## PbZnFr2 (No. 63)
r2SCAN meta-GGA results
principal EFG component V_zz at the Pb site: 6.65 ×10²¹ V/m²
Pb quadrupolar asymmetry parameter η_Q: 0.42